C16H28Co2N2O22P4 (space group P-1); r2SCAN+rVV10; stiffness matrix element C45: -7.5 GPa; stiffness matrix element C46: -3.2 GPa; stiffness matrix element C56: 4.4 GPa